Computed values

With PBE, we obtain for the (110) facet of zinc oxide (ZnO) (F-43m) (slab thickness = 9.8 Å) a conduction band minimum below the vacuum level of 4.8 eV. As measured, ZnO (wurtzite, P63mc) has an electron affinity of 4.35 eV.

With PET-OMat-S+D3(BJ) (machine-learned potential), we obtain for a neutral vacant Sb site (Va_Sb) in antimony telluride (Sb2Te3) (R-3m) (-1% biaxial (0001) strain, 35-atom supercell, Sb-rich conditions) an E_form of 1.1 eV.

With PBE, we obtain for a (001)-oriented ordered ZrGe0.5Si1.5 surface (C2/m) (slab thickness = 22.3 Å) a vacuum work function of 4.2 eV.

Calculations on neutral Si on the Ge site (Si_Ge) in ordered W0.5Mo0.5Ge0.5Si1.5 (P4mm) (periodic cell with 24 atoms) with PBE yield an electronic DOS in a window of about ±0.4 eV centered on the Fermi energy of 0.142 states/eV per atom.

With PBE+D3(BJ), we obtain for Ag4BrClI2 (I4mm) a harmonic mean of the directional hole effective masses of 0.529 m_0.

With PBE, we obtain for ordered PdSbTe0.75Se0.25 (R3) (remark: doubtful: it includes the strain energy of another functional's geometry) an E_mix (ref. PdSbSe and PdSbTe, both P213) of 8.628 meV/atom.

Calculations on the (11-20) surface of wurtzite AlN (P63mc) (6.3 Å film) with HSE06@PBE yield a conduction band minimum below the vacuum level of 2.7 eV. Experimentally, AlN (P63mc) has an electron affinity of 1.9 eV.

With LDA, we obtain for a freestanding sheet of LaYC2I2 (Cm) (1L) an electronic DOS in a window of about ±0.2 eV centered on the Fermi energy of 0.259 states/eV per atom.

With HSE06@PBE, we obtain for In2Ga3AlN6 (Cm) a calculated width of the largest electronic gap close to EF of 2.067 eV and a calculated gap between the highest occupied and lowest unoccupied levels of 2.067 eV.

Calculations on a freestanding sheet of ordered AlSb0.5As0.5 (P4mm) (layer count 4) with PBE+D3(BJ) yield an electronic DOS in a window of about ±0.2 eV centered on the Fermi energy of 0.096 states/eV per atom.

With PET-OMat-S (machine-learned potential), we obtain for Sn2GeSi9 (Cm) an E_form of 0.1 eV atom⁻¹.

With PBEsol, we obtain for Rh3Co2Ni (R32) a magnetic moment per atom of 1.0 μ_B/atom.